Simulation summary

When Mg3ZnO4 (space group P4/mmm) is calculated with LAK, the energy per atom referenced to the Pmmm structure is 1.77 meV/atom.